Calculated properties

[DFT-r2SCAN] Cs2Ce4Cu4S9 (C2/m): magnetization M = 0.2 μ_B/atom